Formula, Space group, Theory, Result
barium nickel platinum antimonide (Ba2NiPt3Sb4), P-4m2, r²SCAN, n(Ba 5p) per atom summed over filled states 6.0; band center ε_5p − E_F of occupied Ba states -13.47 eV; n(Ni 3d) per atom summed over filled states 9.0; band center ε_3d − E_F of occupied Ni states -1.33 eV; n(Pt 5d) per atom summed over filled states 9.2; band center ε_5d − E_F of occupied Pt states -3.52 eV
Co3O2(BO3) ludwigite, -, r2SCAN+U, formation energy -1.66 eV/atom
Ta3Nb4W, P4/mmm, r²SCAN, formation energy 0.00 eV/atom
Y3SbTe2, P-3m1, r2SCAN+rVV10, mean net atomic charge of Y from Bader analysis 1.67 e; mean net atomic charge of Sb from Bader analysis -1.88 e; mean net atomic charge of Te from Bader analysis -1.57 e